Within PBEsol+DMFT, Y2RhAl8 [P4/mmm] is found to have a largest lasting moment of a d shell in the paramagnet of 0.018 μB and a largest instantaneous moment of a d shell of 1.095 μB.

Ga substituting for Al in Mn3Co4Al [I4/mmm] (1 in 4) was studied in PBEsol+DMFT, where its largest lasting moment of a d shell in the paramagnet equals 3.297 μB and its largest instantaneous moment of a d shell equals 3.507 μB.

Within PBEsol+DMFT, the neutral V_Zn defect in NbPd6Zn [No. 123] (32-atom cell) is found to have a largest lasting moment of a d shell in the paramagnet of 0.100 μB and a largest instantaneous moment of a d shell of 1.745 μB.

Fe3B [Pnma] was studied in PBEsol+DMFT, where its largest lasting moment of a d shell in the paramagnet equals 1.248 μB, its largest instantaneous moment of a d shell equals 2.102 μB and its mass enhancement of the quasiparticles equals 2.339.

MnGaGe [P4/nmm] was studied in PBEsol+DMFT, where its largest lasting moment of a d shell in the paramagnet equals 2.399 μB and its largest instantaneous moment of a d shell equals 2.895 μB.

Heusler NbCo2Al [Fm-3m] was studied in PBEsol+DMFT, where its largest lasting moment of a d shell in the paramagnet equals 0.576 μB and its largest instantaneous moment of a d shell equals 1.709 μB.

Mo substituting for Cr in CrAu5 [Cmmm] (1 in 4) was studied in PBEsol+DMFT, where its largest lasting moment of a d shell in the paramagnet equals 4.525 μB and its largest instantaneous moment of a d shell equals 4.581 μB.

The (001) surface of Pt4NiCu4 [I4/mmm] (3.7 Å film) was studied in PBEsol+DMFT, where its largest lasting moment of a d shell in the paramagnet equals 0.918 μB and its largest instantaneous moment of a d shell equals 1.025 μB.

The Fe_Ca defect in scheelite-type CaMoO4 (1 in 4) was studied in PBEsol+DMFT, where its largest lasting moment of a d shell in the paramagnet equals 3.912 μB and its largest instantaneous moment of a d shell equals 3.926 μB.

Within PBEsol+DMFT, the Lu_Ca defect in CaV2O5 [No. 11] (1 in 4) is found to have a largest lasting moment of a d shell in the paramagnet of 1.219 μB and a largest instantaneous moment of a d shell of 1.728 μB.

The Li_Cu defect (site 1 of 2) in Y-124 (Ba2YCu4O8) (12.5% Li) was studied in PBEsol+DMFT, where its largest lasting moment of a d shell in the paramagnet equals 0.675 μB and its largest instantaneous moment of a d shell equals 0.983 μB.

Within PBEsol+DMFT, Cr5Ir(110) [No. 123] (4.0 Å film) is found to have a largest lasting moment of a d shell in the paramagnet of 0.874 μB, a largest instantaneous moment of a d shell of 2.300 μB and a mass enhancement of the quasiparticles of 1.616.

Within PBEsol+DMFT, DyMn2Ge2 [No. 139] is found to have a largest lasting moment of a d shell in the paramagnet of 2.179 μB and a largest instantaneous moment of a d shell of 2.766 μB.

Within PBEsol+DMFT, TaW3Nb [No. 42] is found to have a largest lasting moment of a d shell in the paramagnet of 0.079 μB, a largest instantaneous moment of a d shell of 1.710 μB and a mass enhancement of the quasiparticles of 1.020.

A (110)-cut slab of Zr3Fe2Rh (about 9 Å thick ({110} on the underlying cubic axes)) was studied in PBEsol+DMFT, where its largest lasting moment of a d shell in the paramagnet equals 0.382 μB, its largest instantaneous moment of a d shell equals 1.810 μB and its mass enhancement of the quasiparticles equals 1.329.

S substituting for O (site 2 of 2) in KSrNb2O6 [Cmmm] (1 in 18) was studied in PBEsol+DMFT, where its largest lasting moment of a d shell in the paramagnet equals 0.145 μB and its largest instantaneous moment of a d shell equals 1.484 μB.

Within PBEsol+DMFT, a neutral Rh-on-Ga antisite (8-fold site) in CrRh4Ga3 [R-3m] (32-atom cell) is found to have a largest lasting moment of a d shell in the paramagnet of 3.650 μB and a largest instantaneous moment of a d shell of 3.848 μB.

Pd8Al [No. 139] was studied in PBEsol+DMFT, where its largest lasting moment of a d shell in the paramagnet equals 0.077 μB, its largest instantaneous moment of a d shell equals 0.701 μB and its mass enhancement of the quasiparticles equals 1.151.

SrB2MnO6 [No. 148] was studied in PBEsol+DMFT, where its largest lasting moment of a d shell in the paramagnet equals 2.985 μB and its largest instantaneous moment of a d shell equals 3.175 μB.

Ge substituting for As in a sheet of MnAsS4 (1 in 6) was studied in PBEsol+DMFT, where its largest lasting moment of a d shell in the paramagnet equals 2.567 μB and its largest instantaneous moment of a d shell equals 2.917 μB.

The Mn_Fe defect in FeF3 [No. 141] (1 in 8) was studied in PBEsol+DMFT, where its largest lasting moment of a d shell in the paramagnet equals 4.804 μB and its largest instantaneous moment of a d shell equals 4.823 μB.

MoNi14Ga [No. 123] was studied in PBEsol+DMFT, where its largest lasting moment of a d shell in the paramagnet equals 0.409 μB and its largest instantaneous moment of a d shell equals 1.784 μB.

The neutral V_O defect (next to 2 Li, 1 Nb and 1 Ta) in Li2TaNbO6 [No. 25] (40-atom cell) was studied in PBEsol+DMFT, where its largest lasting moment of a d shell in the paramagnet equals 0.485 μB and its largest instantaneous moment of a d shell equals 1.481 μB.

KTcCl3 [Cc] was studied in PBEsol+DMFT, where its largest lasting moment of a d shell in the paramagnet equals 0.000 μB and its largest instantaneous moment of a d shell equals 1.530 μB.